Calculated properties

We ran PBEsol ΔSCF on r²SCAN+rVV10 geometries on a surface N atom (bonded to 2 Si, and to Ga of the adsorbate; level with the adsorbate-free surface's top heavy atom; one of 2 alike) beside reacted GaMe3 (split into CH3Ga (on N) and 2 × CH3 (on Si)) on clean β-Si3N4(10-10) surface (surface coverage 0.76 nm⁻²) (remark: its lab check passed, but had no case like this; other products may be lower) and found that its N 1s BE (vs. E_vac of the adsorbate-free surface, one-point calibration to experiment) is 402.87 eV and its ΔEB(N 1s) relative to the substrate line is -0.79 eV.